{"compound": "MgRh2Si", "space_group": "Cmcm", "system": "neutral Si vacancy, 24-atom cell, from the pure elements", "method": "DFT-PBEsol", "energy of formation [eV]": 3.68}